First-principles data

Compound & Case & Theory & Remark & Result \\
\hline
W(001)/orthorhombic Hf0.5Zr0.5O2/W(001) stack with 6.0 extra O atoms per nm² & C on O's site (in the electrode's outer plane that the polarization points towards; nearest its centre are C at 0.0 Å, W at 1.9 Å and W at 1.9 Å) in a stack & PBEsol on r2SCAN geometries & atoms' shifts narrowly missed their lab check; one small model of the interface; the stack has a lower, rebuilt form; atoms move off their sites & defect-induced initial-state O 1s core-level shift for one atom 3.4 Å from the defect center 0.61 eV; defect-induced initial-state Zr 3d core-level shift for one atom 3.4 Å from the defect center 0.41 eV; initial-state W 4f BE shift due to the defect for the atom with the lower of 2 distinct values 3.5 Å from its center -0.04 eV; initial-state contribution to the defect-induced W 4f binding-energy shift ΔE_B, averaged over 2 atoms 3.5 Å from the defect center (algebraically higher of 2 distinct shifts at that distance) 0.07 eV; initial-state W 4f BE shift due to the defect for the atom with the lower of 2 distinct values 3.6 Å from its center 0.03 eV; defect-induced W 4f core-level binding energy shift (initial-state approximation, single atom at 3.6 Å from the defect centre, higher-valued of 2 groups there) 0.13 eV \\
amorphous ZrO2 on amorphous SiO2 & O vacancy (charge 0; 3.1 Å into the amorphous SiO2 from the interface; nearest its centre are Si at 1.4 Å, Si at 1.4 Å and O at 2.2 Å) in a stack & PBEsol on HSE06 geometries & atoms' shifts narrowly missed their lab check; one small model of the interface & defect-induced initial-state O 1s core-level shift for one atom 2.7 Å from the defect center -0.05 eV; defect-induced initial-state O 1s core-level shift for one atom 3.1 Å from the defect center 0.05 eV; defect-induced initial-state Si 2p core-level shift for one atom 3.2 Å from the defect center 0.08 eV; defect-induced initial-state Si 2p core-level shift for one atom 3.3 Å from the defect center 0.00 eV; initial-state O 1s BE shift due to the defect for the atom with the lower of 2 distinct values 3.3 Å from its center 0.08 eV; defect-induced O 1s core-level binding energy shift (initial-state approximation, single atom at 3.3 Å from the defect centre, higher-valued of 2 groups there) 0.15 eV \\
amorphous SiO2 between W(110) electrodes with 1.8 more O per nm² & La on Si's site (3.0 Å into the amorphous SiO2 from the electrode's outer plane; nearest its centre are La at 0.0 Å, O at 2.2 Å and O at 2.4 Å) in a stack & PBEsol on r2SCAN geometries & atoms' shifts narrowly missed their lab check; one small model of the interface; the stack has a lower, rebuilt form; includes a wider rearrangement of the stack; atoms move off their sites & defect-induced initial-state O 1s core-level shift for one atom 2.9 Å from the defect center 0.69 eV; defect-induced initial-state W 4f core-level shift for one atom 3.3 Å from the defect center -0.31 eV; defect-induced initial-state O 1s core-level shift for one atom 3.3 Å from the defect center 0.57 eV; defect-induced initial-state Si 2p core-level shift for one atom 3.4 Å from the defect center 0.50 eV; initial-state Si 2p BE shift due to the defect for the atom with the lower of 2 distinct values 3.5 Å from its center -0.67 eV; defect-induced Si 2p core-level binding energy shift (initial-state approximation, single atom at 3.5 Å from the defect centre, higher-valued of 2 groups there) 0.16 eV \\
HfO2-covered Ge(001) & Ge dangling bond (backed by two Ge and one O) with P in place of the Ge (charge 0; 0.3 Å into the Ge from the interface; nearest its centre are P at 0.0 Å, O at 1.7 Å and Ge at 2.4 Å) in a stack & PBEsol on HSE06 geometries & atoms' shifts narrowly missed their lab check; one small model of the interface; includes a wider rearrangement of the stack & defect-induced initial-state O 1s core-level shift for one atom 1.7 Å from the defect center 0.60 eV; defect-induced Ge 2p XPS binding energy shift in the initial-state approximation, averaged over 2 atoms located 2.4 Å from the center of the defect 0.01 eV; defect-induced initial-state O 1s core-level shift for one atom 3.3 Å from the defect center -0.09 eV; defect-induced initial-state Ge 2p core-level shift for one atom 3.4 Å from the defect center 0.17 eV; defect-induced initial-state O 1s core-level shift for one atom 3.5 Å from the defect center -0.10 eV; defect-induced initial-state Hf 4f core-level shift for one atom 3.6 Å from the defect center 0.19 eV \\
SiO2-covered Si(001) & Si dangling bond (backed by three Si, a model of the Pb1 centre) with added S (charge +1; at the interface; nearest its centre are S at 1.1 Å, Si at 1.1 Å and Si at 2.4 Å) in a stack & PBEsol on HSE06 geometries & atoms' shifts narrowly missed their lab check; one small model of the interface & defect-induced initial-state O 1s core-level shift for one atom 3.5 Å from the defect center 0.33 eV; defect-induced initial-state O 1s core-level shift for one atom 3.6 Å from the defect center 0.20 eV; initial-state O 1s BE shift due to the defect for the atom with the lower of 2 distinct values 3.7 Å from its center 0.16 eV; defect-induced O 1s core-level binding energy shift (initial-state approximation, single atom at 3.7 Å from the defect centre, higher-valued of 2 groups there) 0.48 eV; defect-induced initial-state Si 2p core-level shift for one atom 3.7 Å from the defect center 0.13 eV; defect-induced initial-state O 1s core-level shift for one atom 3.9 Å from the defect center 0.13 eV \\
SiO2/GaN structure with polar interfaces & interstitial H (charge +1; 3.4 Å into the amorphous SiO2 from the interface at the N face (000-1) of GaN; nearest its centre are H at 0.0 Å, O at 1.0 Å and Si at 2.3 Å) in a stack & PBEsol on HSE06 geometries & atoms' shifts narrowly missed their lab check; one small model of the interface & defect-induced initial-state O 1s core-level shift for one atom 3.0 Å from the defect center 0.60 eV; defect-induced initial-state O 1s core-level shift for one atom 3.1 Å from the defect center 0.75 eV; defect-induced Si 2p XPS binding energy shift in the initial-state approximation, averaged over 2 atoms located 3.2 Å from the center of the defect 0.59 eV; defect-induced initial-state O 1s core-level shift for one atom 3.2 Å from the defect center 1.00 eV; defect-induced initial-state O 1s core-level shift for one atom 3.4 Å from the defect center 1.19 eV; defect-induced initial-state O 1s core-level shift for one atom 3.7 Å from the defect center 0.60 eV \\
Si4O5N2 on Si(001) & O vacancy with added 2 F (charge 0; 1.5 Å into the amorphous Si4O5N2 from the interface; nearest its centre are Si at 1.2 Å, F at 1.4 Å and O at 1.6 Å) in a stack & PBEsol on HSE06 geometries & atoms' shifts narrowly missed their lab check; one small model of the interface & defect-induced initial-state O 1s core-level shift for one atom 4.3 Å from the defect center -0.07 eV; initial-state Si 2p BE shift due to the defect for the atom with the lower of 2 distinct values 4.5 Å from its center -0.03 eV; defect-induced Si 2p core-level binding energy shift (initial-state approximation, single atom at 4.5 Å from the defect centre, higher-valued of 2 groups there) 0.04 eV; defect-induced initial-state O 1s core-level shift for one atom 5.1 Å from the defect center -0.19 eV; defect-induced initial-state O 1s core-level shift for one atom 5.5 Å from the defect center -0.05 eV; defect-induced initial-state Si 2p core-level shift for one atom 5.6 Å from the defect center -0.06 eV \\
amorphous SiO2 on amorphous InGaZnO4 & O vacancy (charge 0; 2.2 Å into the amorphous InGaZnO4 from the interface; nearest its centre are Ga at 1.6 Å, Zn at 1.6 Å and Zn at 1.7 Å) in a stack & PBEsol on HSE06 geometries & atoms' shifts narrowly missed their lab check; one small model of the interface & defect-induced initial-state O 1s binding-energy shift for one atom 3.1 Å from the defect center (3rd highest value among 3 site types at that distance) 0.00 eV; defect-induced chemical shift of the oxygen 1s binding energy (initial state, one atom, 2nd highest value among 3 environments at 3.1 Å from the defect centre) 0.06 eV; defect-induced initial-state O 1s binding-energy shift for one atom 3.1 Å from the defect center (highest value among 3 site types at that distance) 0.13 eV; initial-state O 1s BE shift due to the defect for the atom with the lower of 2 distinct values 3.2 Å from its center -0.03 eV; defect-induced O 1s core-level binding energy shift (initial-state approximation, single atom at 3.2 Å from the defect centre, higher-valued of 2 groups there) 0.11 eV; defect-induced initial-state O 1s core-level shift for one atom 3.3 Å from the defect center 0.01 eV \\
Pt(111)/m-HfO2(010)/Pt(111) MIM stack & interstitial F (1.9 Å into the monoclinic HfO2(010) from the electrode's outer plane; nearest its centre are F at 0.0 Å, Hf at 2.1 Å and Hf at 2.1 Å) in a stack & PBEsol on r2SCAN geometries & atoms' shifts narrowly missed their lab check; one small model of the interface & defect-induced initial-state O 1s core-level shift for one atom 2.8 Å from the defect center -0.05 eV; defect-induced initial-state Pt 4f core-level shift for one atom 3.1 Å from the defect center -0.15 eV; defect-induced initial-state Pt 4f core-level shift for one atom 3.3 Å from the defect center -0.11 eV; defect-induced initial-state O 1s core-level shift for one atom 3.3 Å from the defect center -0.03 eV; defect-induced initial-state Hf 4f core-level shift for one atom 3.3 Å from the defect center 0.02 eV; defect-induced initial-state Pt 4f core-level shift for one atom 3.4 Å from the defect center -0.11 eV \\
Al2O3 layer on the (0001) surface of GaN & interstitial H (charge -1; 3.2 Å into the amorphous Al2O3 from the interface at the N face (000-1) of GaN; nearest its centre are H at 0.0 Å, Al at 1.7 Å and Al at 1.8 Å) in a stack & PBEsol on HSE06 geometries & atoms' shifts narrowly missed their lab check; one small model of the interface; the glass has partly ordered; includes a wider rearrangement of the stack & defect-induced initial-state O 1s binding-energy shift for one atom 2.6 Å from the defect center (3rd highest value among 4 site types at that distance) -0.51 eV; defect-induced chemical shift of the oxygen 1s binding energy (initial state, one atom, 2nd highest value among 4 environments at 2.6 Å from the defect centre) -0.38 eV; defect-induced initial-state O 1s binding-energy shift for one atom 2.6 Å from the defect center (highest value among 4 site types at that distance) -0.32 eV; defect-induced initial-state O 1s core-level shift for one atom 2.9 Å from the defect center -0.36 eV; defect-induced initial-state O 1s core-level shift for one atom 3.0 Å from the defect center 0.02 eV; initial-state Al 2p BE shift due to the defect for the atom with the lower of 2 distinct values 3.1 Å from its center -0.41 eV \\
non-crystalline HfO2 on top of a single MoS2 monolayer & O vacancy (charge 0; 5.1 Å into the amorphous HfO2 from the interface; nearest its centre are Hf at 2.0 Å, Hf at 2.1 Å and Hf at 2.2 Å) in a stack & PBEsol on HSE06+D3(BJ) geometries & atoms' shifts narrowly missed their lab check; one small model of the interface & initial-state O 1s BE shift due to the defect for the atom with the lower of 2 distinct values 2.6 Å from its center 0.11 eV; defect-induced O 1s core-level binding energy shift (initial-state approximation, single atom at 2.6 Å from the defect centre, higher-valued of 2 groups there) 0.17 eV; defect-induced initial-state O 1s core-level shift for one atom 2.7 Å from the defect center 0.08 eV; defect-induced initial-state O 1s core-level shift for one atom 2.8 Å from the defect center 0.09 eV; defect-induced initial-state O 1s core-level shift for one atom 3.2 Å from the defect center 0.03 eV; defect-induced initial-state O 1s core-level shift for one atom 3.3 Å from the defect center -0.06 eV \\
amorphous InGaZnO4 capped with amorphous HfO2 & O vacancy with added 2 H (charge +2; 5.1 Å into the amorphous InGaZnO4 from the interface; nearest its centre are H at 1.3 Å, H at 1.4 Å and O at 1.8 Å) in a stack & PBEsol on HSE06 geometries & atoms' shifts narrowly missed their lab check; one small model of the interface; includes a wider rearrangement of the stack; the passivant doesn't stay bonded at the defect & initial-state O 1s BE shift due to the defect for the atom with the lower of 2 distinct values 1.8 Å from its center 0.95 eV; defect-induced O 1s core-level binding energy shift (initial-state approximation, single atom at 1.8 Å from the defect centre, higher-valued of 2 groups there) 1.82 eV; defect-induced initial-state O 1s core-level shift for one atom 2.2 Å from the defect center 0.96 eV; defect-induced initial-state Ga 2p core-level shift for one atom 2.3 Å from the defect center 0.87 eV; defect-induced initial-state O 1s core-level shift for one atom 2.4 Å from the defect center 0.51 eV; defect-induced initial-state Ga 2p core-level shift for one atom 2.4 Å from the defect center 0.31 eV \\